HfO<sub>2</sub> [No. 60], compare: structure; LDA against the same structure relaxed again; relative energy ΔE<sub>LDA</sub> with respect to the trial's reported lower-energy structure 57 meV per atom
B1 ZrN, compare: structure; LDA against the same structure relaxed again; relative energy ΔE<sub>LDA</sub> with respect to the trial's reported lower-energy structure 2 meV per atom